Computed values

[transition-state theory on r2SCAN+rVV10] clean TiN(100) surface, reaction MoCl5 → MoCl4* + Cl* at a full inhibitor layer of 1-hexyne (bound by BuCCH → C6H9* + ½ H2; 5.6 per nm²), 1.78 nm² cell, gas at 10 Pa (remark: not checked against measurements; from a constrained structure, not a true saddle; the inhibitors move aside, over an unknown barrier; the rate leaves out the wait in a deeper state, so may be far too fast; the top may be a constrained point on the way into the layer; with estimated vibrations): log10 of the reverse rate constant in s⁻¹ (400 °C) = -7.4, log10 of the reaction probability per collision (400 °C) = -3.0
[optB88-vdW//rev-vdW-DF2] transfer of hfac from adsorbed Ir(hfac)(CO)₂ to the Ir(111) surface to leave adsorbed Ir(CO)₂, hfac: hexafluoroacetylacetonate (remark: the same calculation in rev-vdW-DF2 missed its lab check; DFT didn't follow the whole path): activation barrier from the adsorbed reactant = 0.87 eV, energy of the transition state relative to the gas-phase reactant = -1.97 eV
[optB88-vdW//r2SCAN+rVV10] amorphous MoO₃ with 4.1 OH/nm² (model of the native oxide on Mo), reaction O-H* + Ru(tmm)(CO)3 → O-Ru(CO)3(tmm·H)* (Ru(tmm)(CO)3 = tricarbonyl(trimethylenemethane)ruthenium) at a full inhibitor layer of (dimethylamino)trimethylsilane (bound by SiMe3(NMe2) + H* → SiC3H9* + C2H7N; 2.7 per nm²), less one molecule per cell,, 1.46 nm² cell (remark: not checked against measurements; from a constrained structure, not a true saddle; one patch of a glass that a learned potential made): transition-state energy (relative to the separated reactants) = -0.37 eV, shift of the transition-state energy by the inhibitor (inhibited less uninhibited surface, each at its best site) = -0.37 eV
[HSE06-D3(BJ)//r2SCAN+rVV10] InF₃ (011̄2), ligand transfer F* + SiCl2(CH3)2 → Cl* + SiFCl(CH3)2, which hands Cl to a top In atom (originally bonded to 6 F), 1.17 nm² cell (remark: r2SCAN+rVV10 missed its lab check on barriers): activation barrier (from the adsorbed state) = 0.19 eV, transition-state energy (relative to the separated reactants) = -0.30 eV, reverse barrier (from the adsorbed products) = 0.95 eV, overall barrier (largest rise from any state to a later one, desorption included) = 0.43 eV
[r2SCAN] In-Ga-Zn oxide (amorphous, 4:1:1 metal atomic ratio), In atom (with a share of the trapped electrons; neighbours O at 2.11, 2.15, 2.17 and 2.31 Å; nearest metal In at 2.97 Å; 2.84 Å from the defect) at interstitial H (charge -1; as a hydroxyl; nearest metals In at 2.4 Å, Zn at 2.6 Å, In at 2.8 Å, In at 2.8 Å and In at 3.1 Å) (remark: such values missed their lab check, which had only other elements; a learned potential made the glass; metals trap two of the electrons, and in HSE06 such forms are almost never as stable as charge +1; includes a lasting rearrangement of the glass): quadrupole coupling C_Q of ¹¹⁵In = 283 MHz, field-gradient asymmetry η = 0.22
[r2SCAN] a-InGaZnO₄ (cooling rate 270 K/ps), H atom (neighbours Zn at 1.55 Å (which has 2 O); nearest O at 2.62 and 2.65 Å) at interstitial H (charge -1; as H on metal; nearest metals Zn at 1.6 Å, Ga at 2.4 Å, Ga at 2.6 Å, Zn at 3.3 Å and Zn at 3.4 Å) (remark: such values missed their lab check, which had only other elements; a learned potential made the glass; usually not the lowest form at this charge; includes a lasting rearrangement of the glass): quadrupole coupling C_Q of ²H = 0.067 MHz, field-gradient asymmetry η = 0.12
[PBEsol ΔSCF on r2SCAN+rVV10 geometries] clean Ru(0001) surface, surface Ru atom (bonded to H and 9 Ru, and to Si of the adsorbate; 0.1 Å above the adsorbate-free surface's top heavy atom; one of 2 alike) beside reacted SiH2(NEt2)2 (split into C8H20N2Si (on Ru) and 2 × H (on Ru)), coverage 0.63 per nm² (remark: its lab check passed, but had no case like this; other products may be lower): core-level Ru 3d5/2 binding energy (from the Fermi level, calibrated to one measured line) = 279.61 eV, core-level Ru 3d5/2 binding-energy shift (relative to the substrate's own line) = -0.39 eV
[RPBE ΔSCF on r2SCAN+rVV10 geometries] clean CoSi₂(111) with the surface stacking sequence Si/Co/Si, Cl atom (in Cl2W; bonded to W, and to Si of the surface) of reacted WCl5 (split into Cl2W (on Co and Si), 2 × Cl (on Si) and Cl (on Co and Si)), coverage 0.91 per nm² (remark: its lab check passed, but had no case like this; other products may be lower): core-level Cl 2p3/2 binding energy (from the Fermi level, calibrated to one measured line) = 198.64 eV
[r2SCAN+rVV10] one Au atom adsorbed on 2% biaxially tensile-strained free-standing pristine monolayer 1H-WSe₂, at the transition state for passing through: deformation energy of the sheet = 5.03 eV
[r2SCAN + Boltzmann transport with a constant mean free path] NbS₃-HP (P2₁/m), r2SCAN structure, axes b < a < c (remark: this method missed its lab check; without dispersion, so weakly bound layers or chains may lie too far apart; so anisotropic that a polycrystal's value can lie far from the mean; numerically unsure, as it hardly conducts in one direction): apparent carrier density from the size of the mean Hall coefficient at 295 K = 0.233 ×10²² cm⁻³
[PBEsol ΔSCF on HSE06 geometries] a-ZrO₂ on a-Al₂O₃, O atom (bonded to 1 H at 1.00 Å and 2 Al at 1.80 to 1.82 Å; bonded to the added H; 2.9 Å into the amorphous Al2O3 from the interface) at interstitial H (charge +1; 2.2 Å into the amorphous Al2O3 from the interface) in a stack (remark: atoms' shifts narrowly missed their lab check; one small model of the interface; includes a wider rearrangement of the stack): core-level O 1s binding-energy shift (relative to the same atom without the defect) = 1.81 eV, initial-state part of the O 1s shift (relative to the same atom without the defect) = 1.43 eV, final-state (screening) part of the O 1s shift (relative to the same atom without the defect) = 0.38 eV
[r2SCAN on r2SCAN+rVV10 geometries] amorphous SiO₂ surface at a coverage of 4.1 Si-CH₃ groups per nm², Cl atom (bonded to Si of the surface) of reacted BCl3 (split into CH3BCl2 (with CH3 from the slab, with no bond to the surface) and Cl (on Si)), coverage 0.69 per nm² (remark: one small patch, and a learned potential made the glass; other products may be lower): Bader charge of Cl (ground state) = -0.76 e, Bader charge of Cl (with the core hole, counting its charge) = 0.03 e, adsorbate's gain of Bader electrons with the core hole (which overstates the charge transfer) = 0.20